formula  system  method  remark  molecular adsorption energy (negative if bound) [eV]
methylated amorphous SiO2 (a model of SiOCH), with 2.8 Si-CH3 and 1.4 OH per nm²  bis(cyclopentadienyl)dimethylhafnium adsorbed, 1.45 nm² cell  optB88-vdW//r²SCAN+rVV10  not checked against measurements; one patch of a glass that a learned potential made; the slab may have a lower form  -0.93